We ran DD-PBE0 on HSE06 geometries on Y on Al's site next to a vacancy of Al in α-Al2O3 (space group R-3c) (charge 0, spin 1/2, about C1 symmetry, nucleus: O with 3 Al at 1.87 to 1.98 Å, with the most spin) (remark: a lower, rearranged state exists) and found that its isotropic ¹⁷O hyperfine coupling a is -61.0 MHz, its axial ¹⁷O hyperfine coupling b (A∥ = a + 2b) is -130 MHz, its quadrupole coupling eQVzz/h of ¹⁷O is -14.0 MHz and its net spin on the atom (in its Voronoi cell) is 0.849 electrons.